Computed values

Formula  Case  Functional  Remark  Quadrupole coupling C_Q of ¹⁷O [MHz]  Field-gradient asymmetry η
InGaZnO$_4$ in the amorphous phase  O atom (bonded to 1 In, 1 Ga and 1 Zn; 3.97 Å from the defect) at an O vacancy holding one H (charge +1; as H on metal; the missing O was bonded to 2 In, 1 Ga and 1 Zn; nearest metals In at 2.0 Å, Zn at 2.1 Å, Ga at 2.2 Å, In at 2.8 Å and Zn at 3.2 Å)  r²SCAN  such values missed their lab check; a learned potential made the glass  4.28  0.76